Simulation summary

## BaMgZnGa2 (space group F222, #22)
MACE-MPA-0 (machine-learned potential) results
bulk modulus: 36 GPa

## Ti3W (space group Immm)
PET-OMat-S (machine-learned potential) results
average volume per atom: 16.7 Å³ per atom

## C4H10Se (space group P1, #1)
rVV10 results
CBM effective mass: 0.92 m_0

## Pd5PbAs (space group P4/mmm, #123)
PET-MAD-S 1.6 (machine-learned potential) results
average volume per atom: 16.8 Å³ per atom

## ordered PbSe0.75Te0.25 (space group R3m, #160)
r2SCAN+rVV10 results
computed Eg: 0.83 eV

## Ti3Si5Ge (space group C2)
DFT-PBEsol results
DOS within ~0.2 eV of EF: 0.420 states/eV per atom
G_Hill: 120.3 GPa
Hill Young's modulus EH: 284.7 GPa
Poisson's ratio (Hill): 0.183
polycrystalline P-wave velocity: 8.149 km s⁻¹
polycrystalline transverse sound velocity: 5.076 km s⁻¹

## TlAsP2Se6 (space group P21, #4)
MACE-MPA-0 (machine-learned potential) results
G_Hill: 3.80 GPa
Hill Young's modulus EH: 9.84 GPa
Poisson's ratio (Hill): 0.295
polycrystalline P-wave velocity: 1.715 km s⁻¹
polycrystalline transverse sound velocity: 0.925 km s⁻¹
θD from elastic constants: 98.43 K

## RhCuAl4 (space group C2/m, #12)
BEEF-vdW results
DOS within ~0.2 eV of EF: 0.299 states/eV per atom

## W3Co4Ag (space group P3m1)
EAM (force field) results
average volume per atom: 14.5 Å³ per atom

## CeRuBiO (space group P4/nmm, #129)
rev-vdW-DF2 results
magnetization M: 0.22 μ_B/atom

## Pb4CdSeTe4 (space group I4/mmm, #139)
SevenNet-l3i5 (machine-learned potential) results
bulk modulus: 32 GPa

## C6H8P2O4 (space group P21/c, #14)
M06-SX results
computed minimum direct band gap: 4.030 eV

## Sr3Sc2O7 (space group I4/mmm, #139)
SOGGA results
DOS within ~0.4 eV of EF: 0.886 states/eV per atom

## TaCoTe2 (space group P21/c), at 1.5 GPa
r2SCAN+D3(BJ) results
computed Eg: 0.00 eV

## As2TeSeBr2 (space group P1, #1)
r2SCAN+D3(BJ) results
remark: doubtful: it includes the strain energy of another functional's geometry
enthalpy of formation: -0.24 eV/atom

## Sc3Al (space group P4/mmm, #123), on the lattice of Pu3Al
DFT-PBEsol results
DOS within ~0.4 eV of EF: 1.449 states/eV per atom

## Ti8Mn3Ag (space group P4/mmm, #123)
DFT-PBEsol results
DOS within ~0.4 eV of EF: 1.220 states/eV per atom

## Rb2MgIBr3 (space group Immm, #71)
DFT-PBEsol results
harmonic mean of the directional hole effective masses: 0.999 m_0

## C6H2Ga2Cl2O4 (space group P-1), +0.8% uniaxial strain along [100]
DFT (LDA) results
computed minimum direct band gap: 1.469 eV

## AuAlSe2 (space group R-3m, #166)
DFT-PBEsol results
wavenumber of the lowest-lying optical phonon at the Brillouin zone centre (negative if imaginary): 62.27 1/cm

## Sr4PbS5 (space group I4/mmm, #139)
DFT-r2SCAN results
computed minimum direct band gap: 1.760 eV

## PtPd3Fe4 (space group I4/mmm, #139), spins ferromagnetic
WC results
magnetization M: 1.63 μ_B/atom

## P4SO7 (space group P-1, #2)
r2SCAN+D3(BJ) results
remark: doubtful
harmonic mean of the directional hole effective masses: 2.033 m_0

## Ni8Zn5HgGe2 (space group Cmmm), +1.6% biaxial strain in the (001) plane
DFT-r2SCAN results
DOS within ~0.4 eV of EF: 0.470 states/eV per atom
strain energy Es: 1.257 meV atom⁻¹
average in-plane normal stress (+ tensile, − compressive): 1.722 GPa

## NaAu2PO4 (space group I-42m, #121)
DFT-HSE06 results
remark: doubtful
computed minimum direct band gap: 0.826 eV

## Zr2TiWN4 (space group C2/m)
PET-OMat-S (machine-learned potential) results
remark: without LO-TO splitting
top zone-centre optical mode: 537 1/cm

## La3Se4 (space group R-3m, #166)
r2SCAN+rVV10 results
C33: 37.47 GPa
C44: 7.10 GPa
Poisson's ratio (Hill): 0.321

## BiAlH6 (space group Fm-3m, #225)
DFT-r2SCAN results
average volume per atom: 14.1 Å³ per atom

## BNT (NaBiTi2O6) (space group R3, #146), +2.4% biaxial strain in the (0001) plane
DFT-r2SCAN results
remark: doubtful
harmonic mean of the directional hole effective masses: 8.843 m_0

## Zr6TiV3Ag2 (space group Cmcm)
DFT-PBEsol results
remark: not the ground state; doubtful: the run may have ended in a false, metastable or unconverged electronic or spin state
enthalpy of formation: 0.06 eV/atom

## Cu2CdSe4 (space group I41/a, #88)
DFT-PBEsol results
enthalpy of formation: -0.12 eV/atom

## NiCu (space group Pm-3m, #221)
PET-OMat-S (machine-learned potential) results
average volume per atom: 11.2 Å³ per atom